DFT results

gaseous AlF3, name: aluminium trifluoride by PBE0-D3(BJ)//ωB97X-D3(BJ) -> vertical IE 14.37 eV, first adiabatic ionization energy 13.97 eV
amorphous mixed oxide of indium, gallium and zinc in the atomic proportions 4:1:1, In atom (bonded to 6 O; 3.72 Å from the defect) at an O vacancy (charge +2; the missing O was bonded to 3 In and 1 Zn; nearest metals Zn at 2.1 Å, In at 2.4 Å, In at 2.7 Å, In at 2.8 Å and Ga at 3.2 Å) by DFT (r2SCAN) (remark: not checked against measurements; a learned potential made the glass; includes a lasting rearrangement of the glass; without the cell's charged background, about 0.2 eV higher per unit of positive charge; with the core hole its sign may differ) -> ΔEB(In 1s, initial state) with respect to the pristine-film In average 0.10 eV, defect-induced initial-state shift in the In 1s binding energy of the same atom -0.12 eV
wurtzite AlN [P63mc, #186], P_Al, q = +2, w/o free-carrier scattering, directional avg. by PBEsol (partly with r²SCAN force constants) + T-matrix and Boltzmann transport (remark: the same calculation in r2SCAN missed its lab check on dopants that give free carriers; the defect's scattering is probably a little low) -> defect concentration nd that lowers κL by 10% at 300 K 2.8e+19 cm⁻³, defect concentration nd that lowers κL by 50% at 300 K 4.6e+20 cm⁻³
reaction Ti(CH3CH(CH3)O)2* → Ti(CH3CH(CH3)O)(CH3C(CH3)O)* + H* on Si-terminated C54-TiSi2(111) by optB88-vdW//rev-vdW-DF2 (remark: the same calculation in rev-vdW-DF2 missed its lab check; the barrier may be too low, as DFT didn't follow the whole path) -> transition-state energy relative to the adsorbed reactant 1.29 eV
monoclinic Hf1 O4 Zr1 [Pc, #7], (V_O–V_Hf) defect complex, polar orthorhombic phase, Hf and Zr in alternate (001) planes, charge -3, spin 1/2, on the O site with 2 Hf and 1 Zr at a mean 2.11 Å, about C1 symmetry, nucleus: Hf with 7 O at 2.04 to 2.24 Å, 3.4 Å from the atom with the most spin by hybrid DFT (HSE06) (remark: hardly checked against measurements for such a metal; the isotropic part lacks core polarization) -> ¹⁷⁷Hf Fermi contact hyperfine interaction 9.33 MHz, ¹⁷⁷Hf dipolar HFC A_dip (A∥ = A_iso + 2A_dip) -0.20 MHz
Ge–Ge bond cleavage in the SiGe cluster model Ge(SiH3)2(OH)-GeH3 by OH⁻ in aqueous solution, associative attack at 1 molar etchant, with 3 more water molecules included explicitly by ωB97M-V/C-PCM//B3LYP-D4 (remark: this method missed its lab check; ωB97M-V's barriers for Ge and SiGe are far above those from measured etch rates) -> largest free energy barrier at 25 °C measured from the reactants or any preceding minimum 82.3 kJ/mol, log10 of the reaction rate per bond in 1/s from the Eyring equation at 25 °C with 1 M etchant -1.6
V2C [Pbcn], r2SCAN structure, axes a < c < b by HSE06 + Boltzmann transport with a constant mean free path (remark: the same calculation in r2SCAN missed its lab check) -> ordinary Hall coefficient for B ∥ a and ωcτ ≪ 1 at 295 K (RH < 0 for electrons) 9.64 ×10⁻¹⁰ m³/C, ordinary low-field Hall coefficient RH for B ∥ b at 295 K (negative for electrons) 2.94 ×10⁻¹⁰ m³/C, ordinary Hall coefficient R0 in the low-field limit (T = 295 K, H ∥ c, negative for electrons) 5.99 ×10⁻¹⁰ m³/C, low-field ordinary Hall constant at 295 K, averaged over field directions (positive if hole-like) 6.19 ×10⁻¹⁰ m³/C
substitutional titanium (Ti_In) near the interface in an amorphous HfO2-on-In2O3 stack, both layers amorphous, 3.0 Å from interface 1 on the amorphous In2O3 side by DFT (r2SCAN) (remark: one site in one model; shallow levels aren't counted) -> equilibrium trap charge state with EF at Ev of a-In2O3 3 e, equilibrium charge state at EF = EC in a-In2O3 1 e
surface reaction BBB_ads → B2_ads + B_ads on single-crystal Mo(110) by rev-vdW-DF2 (remark: a much lower path may exist) -> d(B–B) at the saddle point for the bond being cleaved 2.34 angstrom, ν_imag of the transition state (magnitude, slab frozen) 127 cm⁻¹, net Bader charge of the adsorbate at the transition state -1.55 e, ZPE correction to the forward barrier -0.06 eV
a-InGaZnO4, O atom (of a hydroxyl; neighbours Ga at 1.89 Å (which has 4 O), In at 2.25 Å (6 O); H at 0.987 Å; 0.99 Å from the defect) at interstitial H (charge -1; as a hydroxyl; nearest metals Ga at 2.5 Å, Ga at 2.7 Å, In at 2.8 Å, Ga at 3.2 Å and Zn at 3.2 Å) by HSE06 ΔSCF on r²SCAN geometries (remark: a learned potential made the glass; it may ionize in a larger cell; metals trap two of the electrons, and in HSE06 such forms are almost never as stable as charge +1; includes a lasting rearrangement of the glass; without the cell's charged background, about 0.2 eV higher per unit of positive charge) -> O 1s binding energy relative to the average for oxygen in the defect-free film 1.23 eV
Ru(0001), with a quarter layer of O in hcp hollows (2×2), C atom (bonded to 3 H and C; 4.5 Å above the adsorbate-free surface's top heavy atom) of intact adsorbed acetylacetone (enol), coverage 0.99 per nm² by r²SCAN ΔSCF on r²SCAN+rVV10 geometries (remark: not checked against measurements) -> initial-state part of the C 1s shift (relative to C bonded to 3 H and C in gaseous Hacac, 1.49 Å from its heavy neighbour, after adding the adsorbate-free surface's work function) 1.37 eV
polar orthorhombic (Pca21) Hf0.5Zr0.5O2 with uncompensated vacancies on 1.56% of the O sites, (001) film at -2% biaxial strain, one quasi-random Hf16Zr16O63 cell, uniform polarization reversal through the tetragonal structure by DFT-PBEsol (remark: the same calculation in r2SCAN+rVV10 missed its lab check; real films switch at far lower fields) -> Ec,int from the path's maximum slope, forward direction 14.2 MV/cm, theoretical intrinsic coercivity from the steepest slope of the polarization-reversal path, backward 14.4 MV/cm
Al2O3 (amorphous), reaction Al-O + HF → Al-F + H-O of one molecule with one Al-O bond, one bond selected for low ETS, r = 1.88 Å, CN(attacked Al) = 5 O, CN(leaving O) = 3 Al, θ(Al–O–Al) = 94° and 131° relative to the bond by r²SCAN on r²SCAN+rVV10 geometries (remark: barely checked against measurements; a learned potential made the glass; other bonds change too; probably about 0.2 eV too low, to judge by coupled cluster on molecules; the search is unsure in glasses with a metal; includes the molecule's move from another atom, where it may react more easily; next to no barrier is left with zero-point energy) -> activation barrier ΔE‡ referenced to the molecule's most stable precursor state at the bond 0.04 eV
quartz (SiO2) [P3221, #154], B_Si, charge 0, spin 1/2, about C1 symmetry, nucleus: Si with 4 O at 1.61 to 1.62 Å, 4.18 Å from the atom with the most spin by hybrid DFT (HSE06) -> site spin magnetisation (Voronoi-cell integration) 0.000 electrons
anatase TiO2 with 1 Zn for Ti and 1 O vacancy in 12 formula units, lowest arrangement found, stress-free, space group Cm, the ideal anatase cell's axes a ≤ b by r²SCAN+rVV10 (remark: this method missed its lab check) -> soft-mode frequency (E ∥ a) 250 cm⁻¹, b-axis soft-mode frequency 248 cm⁻¹, wavenumber of the soft transverse optical phonon polarised along c 350 cm⁻¹, relative weight of the soft mode in the phonon part of the permittivity (E ∥ a) 0.40, relative contribution of the soft mode to the lattice dielectric constant along b 0.47, proportion of the ionic dielectric response along c arising from the soft phonon 0.44
amorphous In-Ga-Zn oxide (In:Ga:Zn = 1:1:4), O atom (neighbours Zn at 1.90 Å (which has 3 O), Zn at 2.00 Å (4 O), Zn at 2.03 Å (5 O), Zn at 2.06 Å (4 O); 2.94 Å from the defect) at an O vacancy (charge +1; the missing O was bonded to 4 Zn; nearest metals Zn at 1.8 Å, Zn at 1.9 Å, Zn at 2.0 Å, Zn at 2.3 Å and Ga at 3.5 Å) by HSE06 on r²SCAN geometries (remark: not checked against measurements; a learned potential made the glass; this form is never the stable one in HSE06) -> ¹⁷O isotropic hfcc -11.3 MHz, ¹⁷O hyperfine tensor eigenvalue closest to zero -1.6 MHz, intermediate-magnitude principal component of the oxygen-17 hyperfine interaction -1.7 MHz, largest-magnitude principal value of the ¹⁷O hyperfine tensor -30.5 MHz
the midpoint of the slip by 1/6[11-2] on (111) in a random fcc Al0.917Cu0.083 alloy, without segregation by RPBE on r²SCAN geometries (remark: not checked against measurements) -> GSFE 151 mJ/m²
hexagonal La2O3, Ge_La by hybrid DFT (HSE06) (remark: r2SCAN misplaces the host's 4f levels; the host's gap may be too narrow; this method missed its lab check) -> (−/+) thermodynamic transition level above the valence band edge 3.39 eV, (−/+) thermodynamic transition level below the conduction band edge 1.88 eV
reaction SeOBr(g) + e⁻ → SeBr(g) + O⁻(g) by B2GP-PLYP-D3(BJ)//ωB97X-D3(BJ) (remark: not checked against measurements) -> thermodynamic threshold energy at 0 K 2.41 eV
atomic N adsorbed on hydroxylated wurtzite ZnO(0001), with 5.6 bridging OH per nm², coverage 0.92 per nm² by r²SCAN+rVV10 (remark: the slab has an unscreened polarization field; a bond of the surface opens) -> substrate deformation energy E_def,sub 1.93 eV, E_int between the deformed adsorbate and surface -3.75 eV, nonlocal correlation contribution to the adsorption energy (dispersion) -0.08 eV, zero-point vibrational energy difference upon adsorption 0.10 eV, highest adsorbate harmonic frequency 1014 cm⁻¹
polar orthorhombic (Pca21) ZrO2 with La on 6.25% of the cation sites, Ce on 3.12% of the cation sites and compensating vacancies on 1.56% of the O sites, stress-free, one quasi-random Zr29La2CeO63 cell, single domain, axis 1 the long one and 3 along the polarization as counted from fluorite by hybrid DFT (HSE06) (remark: not checked against measurements) -> elastic constant C44 80 GPa, elastic constant C55 64 GPa, elastic constant C66 99 GPa
electron ionization of gaseous Al(SiH3)Cl with neutral loss of AlCl to leave SiH3⁺ and 2 free electrons by B2GP-PLYP-D3(BJ)//ωB97X-D3(BJ) (remark: not checked against measurements) -> thermodynamic threshold energy at 0 K 9.05 eV
gas-phase reaction cyclo[C(CH3)(SiH3)CHCHCHCH] → cyclo[CH(CH3)CHCHCHCH] + SiH2 by optB88-vdW//ωB97M-V (remark: the same calculation in ωB97M-V missed its lab check on main-group barriers) -> activation enthalpy ΔH‡ at 298 K, one step 244.1 kJ/mol
an adlayer of atomic N on Pt(111), 1.29 nm² cell by rev-vdW-DF2 -> work function at a coverage of 11.7 per nm² 6.75 eV, average QTAIM (Bader) charge per adsorbate at 11.7 nm⁻² -0.54 e, work function at a coverage of 14.8 per nm² 7.33 eV, average QTAIM (Bader) charge per adsorbate at 14.8 nm⁻² -0.51 e